Calculated properties

With r²SCAN, we obtain for Ir substituting for Hg in HgO (P3221) (1 in 12) (remark: doubtful: it includes the strain energy of another functional's geometry) a substitution energy of 1.94 eV.
With GGA-PBEsol, we obtain for Cr on the vanadium site in A15 CoV₃ (1 in 24) a substitution energy of 0.34 eV.
With r²SCAN, we obtain for Rh on the Ru site in RuY₃O₇ (C222₁) (1 in 4) (remark: not the ground state) a substitution energy of 1.91 eV.
Calculations on Al substituting for Hg (site 1 of 3) in Hg3Zn4Te7 (P1) (1 in 6) with r2SCAN+D3(BJ)+SOC (remark: doubtful: it includes the strain energy of another functional's geometry) yield a substitution energy of 0.30 eV.
Calculations on Zn on the Al site in AlCd₂LiSe₄ (I4̄) (1 in 5) with r2SCAN+rVV10 yield a substitution energy of 2.26 eV.
With HSE, we obtain for Gd on the Y site (site 1 of 2) in YSi₃ (I4/mmm) (1 in 8) a substitution energy of 0.11 eV.
With r2SCAN+SOC, we obtain for Te on the Se site in Ti₅Se₄ (I4/m) (1 in 12) (remark: doubtful: it includes the strain energy of another functional's geometry) a substitution energy of 1.10 eV.
With r²SCAN, we obtain for Ti substituting for Al in delafossite CuAlO2 (R-3m) (1 in 16) (remark: doubtful: the run may have ended in a false, metastable or unconverged electronic or spin state) a substitution energy of 1.36 eV.
With GGA-PBEsol, we obtain for Rh on the Ir site in PtIr (P4/nmm) (1 in 16) a substitution energy of -0.14 eV.
Calculations on Hf on the vanadium site in NbVO₄ (Pmma) (1 in 4) with mBEEF (remark: doubtful: it includes the strain energy of another functional's geometry) yield a substitution energy of -2.43 eV.
Calculations on Br on the Se site in Zn₂Hg₂S₃Se (Cm) (1 in 4) with r2SCAN+rVV10 (remark: doubtful: it includes the strain energy of another functional's geometry) yield a substitution energy of 0.63 eV.
With r2SCAN+D3(BJ), we obtain for Cl substituting for S (site 2 of 2) in Hf5S4Se6 (P-1) (1 in 8) a substitution energy of 0.06 eV.